Q: What does ωB97X-D3(BJ) (ωB97X-V for some structures) give for gas-phase N<sub>2</sub>H<sub>4</sub> activation by NiCl<sub>2</sub> through oxidative addition to yield Ni(NH<sub>2</sub>)<sub>2</sub>Cl<sub>2</sub> (remark: spin-contaminated; a species has a lower, rearranged form; the path may end in a higher isomer of the product)?
A: The entropy of reaction at 298 K and 1 bar is -164.1 J/(mol K) and the ΔZPVE from reactants to products is -8.0 kJ/mol.

Task: estimate the PBEsol result for Sr-substituted polar orthorhombic Hf<sub>0.5</sub>Zr<sub>0.5</sub>O<sub>2</sub> with Sr on 6.25% of cation sites and 3.12% of the O sites vacant to compensate it ((001) film, +2% biaxial strain, one Hf<sub>15</sub>Zr<sub>15</sub>Sr<sub>2</sub>O<sub>62</sub> SQS, lowest-barrier unconstrained switching path found, 32 f.u.) (remark: not checked against measurements; the path passes a structure below both polar states).
Answer: switching barrier E<sub>b</sub> 26.0 meV per formula unit

Q: What does optB88-vdW//PBE0-D3(BJ) give for the gas-phase reaction HfI3 → HfI2 + I (remark: not checked against measurements)?
A: The reaction enthalpy at 298 K is 352.2 kJ/mol.

Task: estimate the HSE06 result for a substitutional Cr impurity at the Ti site (CrTi) in tetragonal TiSrO<sub>3</sub> [I4/mcm, tetragonal] (charge +1, spin 1/2, about C1 symmetry, nucleus: Cr with 6 O at 1.75 to 2.11 Å, part of the defect and with the most spin) (remark: some of the distortion may be the host's own).
Answer: Voronoi atomic spin population ρ 1.046 electrons, local s-channel spin population (PAW-sphere projection) 0.008 electrons, p contribution to the site's PAW-sphere spin magnetisation 0.009 electrons and integrated d spin density inside the atomic PAW sphere 1.035 electrons

Task: estimate the HSE06 result for wurtzite GaN with Zn on 37.5% of the cation sites and Mo on 12.5% of the cation sites (stress-free, one quasi-random Ga24Zn18Mo6N48 cell) (remark: the same calculation in r2SCAN+rVV10 missed its lab check; only r2SCAN+rVV10 found the lowest electronic state).
Answer: ε<sub>xx</sub>^∞ (x ⊥ c) 6.35 and ε<sub>∞</sub>,∥ 6.77

Q: What does HSE06 on r²SCAN geometries give for a Zn atom (with a share of the trapped electrons; neighbours O at 1.96 and 1.97 Å; nearest metal Zn at 2.42 Å; 1.66 Å from the defect) at an O vacancy with one H 4.2 Å away (charge -1; as H on metal; the missing O was bonded to 4 Zn; the metals nearest to the vacant site are Zn at 1.5 Å, Zn at 1.7 Å, In at 2.1 Å, Zn at 2.7 Å and Zn at 3.3 Å) in amorphous multicomponent oxide with In, Ga and Zn cations in a mole ratio of 1:1:4 (remark: such values missed their lab check; a learned potential made the glass; it may ionize in a larger cell; metals trap two of the electrons, and in HSE06 such forms are almost never as stable as charge +1)?
A: The electric quadrupole interaction constant C_Q(⁶⁷Zn) is 38.8 MHz and the quadrupolar asymmetry is 0.35.

Task: estimate the CCSD(T)//ωB97X-D3(BJ) result for the gas-phase dissociation ScCl2(OiPr) → ScCl2 + OiPr (remark: not checked against measurements).
Answer: BDE(0 K) 5.63 eV

Q: What does PBE0-D3(BJ)/SMD//B3LYP-D4 give for the aqueous wet-etch step in which two HF together break the Si-O bond of the SiO<sub>2</sub> model Si(OH)F<sub>2</sub>-OSi(OH)<sub>3</sub> (associative route in 1 M pre-associated etchant with 3 extra explicit solvent waters) (remark: this method missed its lab check)?
A: The Gibbs energy of activation at 25 °C taken as the largest increase from the reactants or any preceding minimum is 35.0 kJ/mol and the log10 of the reaction rate per bond in 1/s from the Eyring equation at 25 °C with the preassociated etchant complex at 1 M is 6.7.

Task: estimate the r²SCAN+rVV10 result for Lu-doped tetragonal (P42/nmc) Hf<sub>0.5</sub>Zr<sub>0.5</sub>O<sub>2</sub> with Lu on 6.25% of cation sites and compensating vacancies on 1.56% of O sites (coherent with the (001) plane of the polar phase at -2% biaxial strain, in its own most stable orientation, one SQS supercell (Hf<sub>15</sub>Zr<sub>15</sub>Lu<sub>2</sub>O<sub>63</sub>)) (remark: this method missed its lab check).
Answer: ΔE relative to the polar Pca2_1 film 14.3 meV per formula unit

Q: What does HSE06 give for Ta on Sb's site in orthorhombic Sb2Se3 [Pnma] (on the 4c site with 5 Se neighbours at a mean 2.84 Å)?
A: The zero-phonon line for hole capture in charge state +1 is 1.05 eV.

Q: What does RPBE ΔSCF on r²SCAN+rVV10 geometries give for a C atom (in C3H9Si; bonded to 3 H and Si; one of 3 alike) of the adsorbed product of the step SiMe3(NMe2) → SiMe3* + NMe2* on Mo(110)-(2×1) with 0.5 ML of O in threefold hollow sites (surface coverage 0.89 nm⁻²) (remark: not checked against measurements; the product may have lower forms; the hole is probably overscreened in this small cell)?
A: The core-level C 1s binding-energy shift (relative to C bonded to 3 H and Si in gaseous SiMe3(NMe2), after adding the adsorbate-free surface's work function) is -0.30 eV.

Q: What does r2SCAN give for C on O's site next to Hf on Al's site in α-Al2O3 [R-3c] (charge +1, atom: O with 3 Al at 1.81 to 2.12 Å and 1 Hf at 1.97 Å, 2.0 Å from the defect)?
A: The O Bader charge q (ground state) is -1.54 e and the Bader charge difference Δq of O (defective minus pristine crystal) is 0.13 e.

Q: What does HISS give for interstitial O near the polar-face SiO<sub>2</sub>/4H-SiC interfaces, model 3 (1.0 Å into the amorphous SiO2 from interface 1, the Si face, (0001), of 4H-SiC against SiO2, bonded to 2 Si at charge 0, bonded to 2 Si at charge -2, Fermi level at the VBM of 4H-SiC, against O2 molecules) (remark: one site in one model; its rebonding leaves an atom further out short of a bond; the defect moves or rebonds away from this site; not checked against measurements)?
A: The formation energy, charge state -1 is 0.74 eV.

Task: estimate the LAK on r²SCAN geometries result for Zn-substituted SiGe (F-43m, 1.56% Zn occupancy on the Si site, 3.7×10²⁰ cm⁻³) (neutral dopants arranged periodically in an ordered alloy, fixed undoped r2SCAN cell, without spin-orbit interaction) (remark: not checked against measurements).
Answer: doping-induced shift of the lowest VBM-derived level -0.322 eV, spectral weight of the lowest VBM-derived level 27 %, doping shift ΔE<sub>v</sub> of the second-lowest-energy component of the split VB edge 0.219 eV and spectral weight of the second-lowest VBM-derived level 71 %

Q: What does B3LYP-D4/C-PCM give for the third transition state in the aqueous cleavage of the Si-Si bond of Si(OH)3-Si(SiH3)(GeH3)2 (a cluster model of SiGe) by F⁻ (3 further explicit waters, etchant at 1 mol/L, associative path; at this point: H transfer)?
A: The Si(central)–Si(leaving) bond length is 4.000 Å and the magnitude of the imaginary wavenumber is 1475 cm⁻¹.

Q: What does HSE06 give for a Li–H defect pair (Li<sub>Al</sub>–H<sub>i</sub>) in w-AlN (charge +1, spin 1, about Cs symmetry, nucleus: N with 4 Al at 1.87 to 1.90 Å, 2.91 Å from the atom with the most spin, mean of 2 alike) (remark: the ground state is unsure)?
A: The ¹⁴N HFC principal value A<sub>ii</sub> (lowest in magnitude) is 0.00 MHz, the ¹⁴N HFC principal value A<sub>ii</sub> (second largest in magnitude) is 0.01 MHz, the A(¹⁴N) principal value (largest in magnitude) is 4.42 MHz and the part of the ¹⁴N hyperfine constant a<sub>iso</sub> due to core-electron spin polarization is -1.38 MHz.

Task: estimate the PBEsol result for the band of the Si-N stretch of NH2 bonded to Si (mixed with the motion of the slab's own bonds; 3 modes per cell) at the reacting site after the step N-H* + SiMe3(NMe2) → N-SiMe2(NMe2)* + CH4 on β-Si<sub>3</sub>N<sub>4</sub>(0001) with NH<sub>2</sub> and NH coverages of 6.0 and 6.0 nm⁻² (simulation cell of 1.5 nm²) (remark: the product may have lower forms).
Answer: ⟨d⟩ of the stretching bonds 1.731 Å

Q: What does rev-vdW-DF2 give for the activated complex for nitrogen diffusion into the scandium-terminated (010) face of ScSi (axes c < a < b, the most weakly bound atom of an adsorbed layer of 10.3 N atoms/nm² (6 per cell), with the others left on the surface, between its most stable site on the surface and that up to 2.15 Å deep)?
A: The lower of the two N vibrational frequencies perpendicular to the path (host atoms fixed) is 442 cm⁻¹ and the frozen-host vibration frequency of the nitrogen atom for the harder of its two modes transverse to the path is 633 cm⁻¹.

Task: estimate the G0W0@ωB97X-D3(BJ)//ωB97X-D3(BJ) result for gaseous RuCl3(OH) (name: trichloro(hydroxo)ruthenium) (remark: not checked against measurements).
Answer: binding energy of the occupied level numbered 1 from the HOMO, degenerate sets counted once 9.8 eV, binding energy of the occupied level numbered 2 from the HOMO, degenerate sets counted once 10.0 eV, binding energy of the occupied level numbered 3 from the HOMO, degenerate sets counted once 11.5 eV, binding energy of the occupied level numbered 4 from the HOMO, degenerate sets counted once 11.8 eV, binding energy of the occupied level numbered 5 from the HOMO, degenerate sets counted once 12.2 eV and binding energy of the occupied level numbered 6 from the HOMO, degenerate sets counted once 12.8 eV

Task: estimate the r²SCAN ΔSCF on r²SCAN+rVV10 geometries result for a C atom (in CH3; bonded to 3 H, and to Ti of the surface) of the adsorbed product of the step InMe3 → InMe2* + Me* on clean TiN(100) surface (surface coverage 0.86 nm⁻²) (remark: its lab check passed, but had no case like this; the product may have lower forms).
Answer: C 1s binding energy (referenced to the Fermi level, calibrated to one measured line) 282.94 eV

Q: What does transition-state theory on HSE06-D3(BJ)//r²SCAN+rVV10 with a ωB97M-V cluster correction give for the reaction Ge-H* + Si2Cl6 → Ge-Si(SiCl3)Cl2* + HCl (ligand exchange on a hydrogen-ended surface; SiCl3 = trichlorosilyl) on Ge(111), with one H on each top Ge atom (1.25 nm² cell) (remark: not checked against measurements)?
A: The common logarithm of the rate constant in s⁻¹ for the adsorbed reactant to cross the barrier at 300 °C is -7.5 and the common logarithm of the rate constant in s⁻¹ for the adsorbed reactant to cross the barrier at 400 °C is -4.5.

Q: What does r2SCAN give for non-polar orthorhombic (Pbcn) HfO2 with La on 12.5% of the cation sites and compensating vacancies on 3.12% of the O sites, with the dopants filling adjacent cation planes in turn, normal to the polar phase's c axis (fully relaxed Hf<sub>28</sub>La<sub>4</sub>O<sub>62</sub> supercell) (remark: not checked against measurements; the polar phase is strongly distorted)?
A: The relative energy with respect to the ferroelectric Pca2_1 phase is 44.2 meV per formula unit.

Q: What does LAK on r²SCAN+rVV10 geometries give for γ-InSe in space group R3m with Ge on 6.25% of its In sites, N(Ge) = 1.1×10²¹ cm⁻³ (no SOC, bulk layered, periodic neutral dopants at the undoped r2SCAN+rVV10 lattice constants, 3m site beside 3 Se and 1 In, upper half of the layer in z) (remark: not checked against measurements; another form is close in energy, and other methods may prefer it; its carriers are neither clearly free nor bound)?
A: The total spin moment per impurity is 0.58 Bohr magnetons, the Ge magnetic moment is 0.10 Bohr magnetons and the magnetic moment on the atoms neighboring Ge is 0.24 Bohr magnetons.

Q: What does HSE06 on r²SCAN geometries give for an O atom (bonded to 1 In and 3 Ga; 2.74 Å from the defect) at an O vacancy holding one H (charge +1; as H on metal; the missing O was bonded to 2 In and 1 Ga; nearest metals Ga at 1.9 Å, In at 2.7 Å, Ga at 3.0 Å, Ga at 3.2 Å and In at 3.2 Å) in amorphous InGaO_x (In/Ga = 1/2) (remark: such values missed their lab check; a learned potential made the glass)?
A: The C_Q (e²qQ/h) of ¹⁷O is 2.65 MHz.